formula & case & theory & remark & result \\
\hline
adsorbate-free rutile-type TiO2(110) & ordered monolayer of the carboxylic acid C12H22O2 (R-COOH → RCOO* + H*, R = undec-10-enyl, H* on a surface anion) & rev-vdW-DF2 & not checked against measurements; sensitive to the slab's thickness; a small difference, which magnifies errors; at one density or more, protons moved, so the layer isn't quite the equation's product & reaction energy ΔE_r per molecule inserted into the monolayer (from 2.61 to 3.49 molecules/nm², negative if downhill) -2.1 eV \\
adsorbate-free monoclinic ZrO2(-111) surface & ordered monolayer of the thiol C7H8S (R-SH → RS* + H*, R = benzyl, H* on a surface anion) & optB88-vdW on rev-vdW-DF2 geometries & not checked against measurements; a small difference, which magnifies errors; at one density or more, protons moved, so the layer isn't quite the equation's product & reaction energy ΔE_r per molecule inserted into the monolayer (from 2.25 to 4.51 molecules/nm², negative if downhill) -1.3 eV \\
bare rutile SnO2(110) & ordered monolayer of the carboxylic acid C5H10O2 (R-COOH → RCOO* + H*, R = butyl, H* on a surface anion) & rev-vdW-DF2 & not checked against measurements; sensitive to the slab's thickness; a small difference, which magnifies errors; at one density or more, not every molecule is bonded to the surface; at one density or more, protons moved, so the layer isn't quite the equation's product & reaction energy ΔE_r per molecule inserted into the monolayer (from 3.11 to 4.66 molecules/nm², negative if downhill) -1.0 eV \\
adsorbate-free monoclinic HfO2(001) surface & ordered monolayer of the sulfonic acid C6H6O3S (R-SO3H → RSO3* + H*, R = phenyl, H* on a surface anion) & rev-vdW-DF2 & not checked against measurements; the surface may rebuild to a lower form; a small difference, which magnifies errors; at one density or more, includes a rearrangement of the surface & reaction energy ΔE_r per molecule inserted into the monolayer (from 2.53 to 3.79 molecules/nm², negative if downhill) -2.5 eV \\
bare tetragonal SrTiO3(001), SrO-ended & ordered monolayer of the phosphonic acid C8H19O3P (R-PO(OH)2 → RPO3H* + H*, R = octyl, H* on a surface anion) & r2SCAN+rVV10 on rev-vdW-DF2 geometries & not checked against measurements; a small difference, which magnifies errors & reaction energy ΔE_r per molecule inserted into the monolayer (from 3.30 to 4.95 molecules/nm², negative if downhill) -3.2 eV \\
clean (1-102) facet of α-phase Al2O3 & ordered monolayer of the amine C6H7N (R-NH2 → RNH2*, R = phenyl) & rev-vdW-DF2 & not checked against measurements; a small difference, which magnifies errors & reaction energy ΔE_r per molecule inserted into the monolayer (from 2.74 to 4.11 molecules/nm², negative if downhill) -1.7 eV \\
bare Au(111) surface & ordered monolayer of the sulfonic acid C18H38O3S (R-SO3H → RSO3* + ½ H2, R = octadecyl) & BEEF-vdW on rev-vdW-DF2 geometries & not checked against measurements; without the herringbone reconstruction; a small difference, which magnifies errors & reaction energy ΔE_r per molecule inserted into the monolayer (from 3.43 to 3.92 molecules/nm², negative if downhill) 0.4 eV; reaction energy ΔE_r per molecule inserted into the monolayer (from 3.92 to 4.58 molecules/nm², negative if downhill) -1.3 eV \\
bare wurtzite ZnO(10-10) & ordered monolayer of the carboxylic acid C11H5F17O2 (R-COOH → RCOO* + H*, R = 1H,1H,2H,2H-perfluorodecyl, H* on a surface anion) & r2SCAN+rVV10 on rev-vdW-DF2 geometries & not checked against measurements; a small difference, which magnifies errors & reaction energy ΔE_r per molecule inserted into the monolayer (from 1.99 to 2.39 molecules/nm², negative if downhill) -3.6 eV; reaction energy ΔE_r per molecule inserted into the monolayer (from 2.39 to 2.98 molecules/nm², negative if downhill) -3.2 eV \\
bare Ni(111) & ordered monolayer of the amine C4H11N (R-NH2 → RNH2*, R = butyl) & r2SCAN+rVV10 on rev-vdW-DF2 geometries & not checked against measurements; a small difference, which magnifies errors & reaction energy ΔE_r per molecule inserted into the monolayer (from 3.85 to 4.81 molecules/nm², negative if downhill) -1.0 eV; reaction energy ΔE_r per molecule inserted into the monolayer (from 4.81 to 5.50 molecules/nm², negative if downhill) -0.6 eV \\
bare Nb(110) & ordered monolayer of the thiol C6H6S (R-SH → RS* + ½ H2, R = phenyl) & BEEF-vdW on rev-vdW-DF2 geometries & not checked against measurements; a small difference, which magnifies errors; at one density or more, a ring has leant over, and binds through its carbons & reaction energy ΔE_r per molecule inserted into the monolayer (from 3.72 to 4.34 molecules/nm², negative if downhill) -3.3 eV \\
clean RuAl(110) surface & ordered monolayer of the carboxylic acid C12H24O2 (R-COOH → RCOO* + ½ H2, R = undecyl) & rev-vdW-DF2 & not checked against measurements; r2SCAN+rVV10's magnetism here may be an artefact; a small difference, which magnifies errors & reaction energy ΔE_r per molecule inserted into the monolayer (from 3.19 to 3.99 molecules/nm², negative if downhill) -2.4 eV; reaction energy ΔE_r per molecule inserted into the monolayer (from 3.99 to 5.32 molecules/nm², negative if downhill) -2.4 eV \\
bare Al(111) surface & ordered monolayer of the alkyne C10H18 (R-C≡CH → RCC* + ½ H2, R = octyl) & optB88-vdW on rev-vdW-DF2 geometries & not checked against measurements; a thicker slab binds a little more weakly; a small difference, which magnifies errors & reaction energy ΔE_r per molecule inserted into the monolayer (from 3.63 to 4.15 molecules/nm², negative if downhill) -1.5 eV; reaction energy ΔE_r per molecule inserted into the monolayer (from 4.15 to 4.84 molecules/nm², negative if downhill) -1.3 eV \\
bare Rh(111) surface & ordered monolayer of the carboxylic acid C7H6O2 (R-COOH → RCOO* + ½ H2, R = phenyl) & BEEF-vdW on rev-vdW-DF2 geometries & not checked against measurements; a small difference, which magnifies errors & reaction energy ΔE_r per molecule inserted into the monolayer (from 3.22 to 4.02 molecules/nm², negative if downhill) -1.4 eV; reaction energy ΔE_r per molecule inserted into the monolayer (from 4.02 to 4.60 molecules/nm², negative if downhill) 0.4 eV \\
bare Ta(110) surface & ordered monolayer of the amine C6H7N (R-NH2 → RNH2*, R = phenyl) & r2SCAN+rVV10 on rev-vdW-DF2 geometries & not checked against measurements; a small difference, which magnifies errors; at one density or more, not every molecule is bonded to the surface; at one density or more, a ring has leant over, and binds through its carbons & reaction energy ΔE_r per molecule inserted into the monolayer (from 3.72 to 4.35 molecules/nm², negative if downhill) -1.4 eV; reaction energy ΔE_r per molecule inserted into the monolayer (from 4.35 to 5.21 molecules/nm², negative if downhill) 4.4 eV \\
adsorbate-free rutile-type GeO2(110) & ordered monolayer of the phosphonic acid C18H39O3P (R-PO(OH)2 → RPO3H* + H*, R = octadecyl, H* on a surface anion) & r2SCAN+rVV10 on rev-vdW-DF2 geometries & not checked against measurements; sensitive to the slab's thickness; a small difference, which magnifies errors; at one density or more, not every molecule is bonded to the surface; at one density or more, protons moved, so the layer isn't quite the equation's product & reaction energy ΔE_r per molecule inserted into the monolayer (from 3.74 to 4.20 molecules/nm², negative if downhill) -2.2 eV \\
clean AlN(10-10) surface & ordered monolayer of the thiol C6HF5S (R-SH → RS* + H*, R = pentafluorophenyl, H* on a surface anion) & optB88-vdW on rev-vdW-DF2 geometries & not checked against measurements; a small difference, which magnifies errors & reaction energy ΔE_r per molecule inserted into the monolayer (from 2.59 to 3.24 molecules/nm², negative if downhill) -3.9 eV; reaction energy ΔE_r per molecule inserted into the monolayer (from 3.24 to 4.32 molecules/nm², negative if downhill) -2.1 eV \\
clean GaN(10-10) surface & ordered monolayer of the phosphonic acid C4H11O3P (R-PO(OH)2 → RPO3H* + H*, R = butyl, H* on a surface anion) & r2SCAN+rVV10 on rev-vdW-DF2 geometries & not checked against measurements; a small difference, which magnifies errors; at one density or more, protons moved, so the layer isn't quite the equation's product & reaction energy ΔE_r per molecule inserted into the monolayer (from 2.43 to 3.04 molecules/nm², negative if downhill) -6.2 eV; reaction energy ΔE_r per molecule inserted into the monolayer (from 3.04 to 4.06 molecules/nm², negative if downhill) -2.0 eV \\
clean NiAl(110) surface & ordered monolayer of the alcohol C8H18O (R-OH → RO* + ½ H2, R = octyl) & optB88-vdW on rev-vdW-DF2 geometries & not checked against measurements; a small difference, which magnifies errors & reaction energy ΔE_r per molecule inserted into the monolayer (from 3.46 to 4.33 molecules/nm², negative if downhill) -2.3 eV \\
bare Cu(111) & ordered monolayer of the phosphonic acid C4H11O3P (R-PO(OH)2 → RPO3* + H2, R = butyl) & BEEF-vdW on rev-vdW-DF2 geometries & not checked against measurements; a small difference, which magnifies errors; at one density or more, the molecules pull a cation off the surface, and may etch it & reaction energy ΔE_r per molecule inserted into the monolayer (from 4.55 to 5.21 molecules/nm², negative if downhill) 2.4 eV \\
β-Si3N4(0001) (6.0 OH/nm², 6.0 NH/nm²) & ordered monolayer of the silanetriol C12H25F3O3Si (O-H* + R-Si(OH)3 → O-Si(OH)2R* + H2O, R = 12,12,12-trifluorododecyl) & rev-vdW-DF2 & not checked against measurements; the silanes aren't cross-linked; the uncoated surface has a lower, rebuilt form; a small difference, which magnifies errors & reaction energy ΔE_r per molecule inserted into the monolayer (from 2.00 to 4.00 molecules/nm², negative if downhill) -0.7 eV \\
bare W(110) surface & ordered monolayer of the phosphonic acid C11H23O3P (R-PO(OH)2 → RPO3H* + ½ H2, R = undec-10-enyl) & BEEF-vdW on rev-vdW-DF2 geometries & not checked against measurements; a small difference, which magnifies errors & reaction energy ΔE_r per molecule inserted into the monolayer (from 3.54 to 4.04 molecules/nm², negative if downhill) -2.8 eV; reaction energy ΔE_r per molecule inserted into the monolayer (from 4.04 to 4.72 molecules/nm², negative if downhill) -3.6 eV \\
bare β-Ga2O3(010) & ordered monolayer of the phosphonic acid C8H19O3P (R-PO(OH)2 → RPO3H* + H*, R = octyl, H* on a surface anion) & rev-vdW-DF2 & not checked against measurements; the uncoated surface has a lower, rebuilt form; a small difference, which magnifies errors; at one density or more, protons moved, so the layer isn't quite the equation's product; at one density or more, includes a rearrangement of the surface & reaction energy ΔE_r per molecule inserted into the monolayer (from 1.46 to 2.91 molecules/nm², negative if downhill) -3.6 eV; reaction energy ΔE_r per molecule inserted into the monolayer (from 2.91 to 4.37 molecules/nm², negative if downhill) -2.7 eV \\
H/Ge(111) (1 ML, on-top sites) & ordered monolayer of the alkyne C14H26 (Ge-H* + R-C≡CH → Ge-CH=CHR*, R = dodecyl) & r2SCAN+rVV10 on rev-vdW-DF2 geometries & not checked against measurements; a small difference, which magnifies errors & reaction energy ΔE_r per molecule inserted into the monolayer (from 3.61 to 4.81 molecules/nm², negative if downhill) -3.3 eV \\
bare Ru(10-10) & ordered monolayer of the thiol C4H10S (R-SH → RS* + ½ H2, R = butyl) & BEEF-vdW on rev-vdW-DF2 geometries & not checked against measurements; a small difference, which magnifies errors & reaction energy ΔE_r per molecule inserted into the monolayer (from 3.49 to 4.36 molecules/nm², negative if downhill) -2.8 eV \\